DFT results

| Formula | Case | Theory | Remark | Result |
|---|---|---|---|---|
| a-In–Ga–Zn–O with cation ratio In:Ga:Zn = 1:2:1 | O atom (bonded to 1 In and 3 Zn; 3.19 Å from the defect) at an O vacancy holding one H (charge +1; as H on metal; the missing O was bonded to 1 In, 1 Ga and 1 Zn; nearest metals Ga at 1.7 Å, Zn at 1.9 Å, In at 2.9 Å, Zn at 3.5 Å and Ga at 3.5 Å) | LAK on r2SCAN geometries | such values missed their lab check; a learned potential made the glass; includes a lasting rearrangement of the glass | ¹⁷O C_Q -1.67 MHz |
| the aqueous cleavage of the Si-N bond of Si(NH2)3-NHSiH3 (a cluster model of silicon nitride) by H2O2 (keeping its O-O bond) | 3 further explicit waters, etchant at 1 mol/L, an alternative to the lowest path found, associative path | r2SCAN-D4/SMD//B3LYP-D4 | this method missed its lab check; ωB97M-V's Si-N barriers are far below those from measured etch rates | ΔG‡(25 °C, largest rise from reactants or any earlier minimum) 44.1 kJ/mol |